amorphous indium gallium zinc oxide with an atomic ratio of In:Ga:Zn = 4:2:3, O atom (bonded to 3 In and 1 Zn at 1.87 to 2.27 Å), undefected host, quenched structure no. 1 / LAK on r²SCAN geometries (remark: such values missed their lab check; a learned potential made the glass) / quadrupole coupling C_Q of ¹⁷O: 1.18 MHz